## BaCa₇Ta₁₂O₃₈(0001) surface [R3]
r²SCAN results
γ_surf: 0.91 J/m²

## TlBa₁₆Cu₃₁O₃₂(3 1 0) surface [C2/m]
r²SCAN results
γ_surf: 0.69 J/m²

## BeGeAsP(0 1 0) surface [Cc]
r²SCAN results
γ_surf: 1.00 J/m²

## Ni₇Ge₄(0 1 1) surface [Imm2], no spin
r²SCAN results
γ_surf: 1.62 J/m²